crystal, space group, method, remark, total-energy difference E − E_P63/mmc [meV/atom]
BN, Fm-3m, rSCAN, doubtful: it includes the strain energy of another functional's geometry, 1951